Computed values

- MgB2F8 (#12), 2D sheet, N = 2 layers: r2SCAN+D3(BJ) calculated minimum direct band gap 9.138 eV